Computed values

1. cesium chromium telluride (CsCrTe2) in #12: vdW-DF-cx total magnetic moment per atom 0.75 Bohr magnetons per atom
2. Mg2Zn4S5Te in P3, In substituting for Mg (4-fold site), 1 in 6: HSE06 theoretical widest band gap in the vicinity of the Fermi level 1.861 eV, theoretical HOMO-LUMO energy gap ΔE_HL 0.494 eV, net spin magnetization integrated over the cell 1 μB, highest spin magnetic moment among all atomic sites 0.309 μB